DFT results

[HSE06 on r²SCAN geometries] low-density a-InGaZnO₄ (ρ = 5.24 g/cm³), Ga atom (bonded to 4 O; 3.39 Å from the defect) at interstitial H (charge -1; as H on metal; nearest metals Ga at 1.6 Å, Zn at 2.4 Å, Zn at 2.4 Å, Zn at 2.8 Å and In at 3.0 Å) (remark: such values missed their lab check; a learned potential made the glass; usually not the lowest form at this charge): ⁷¹Ga quadrupolar coupling constant C_Q = 9.1 MHz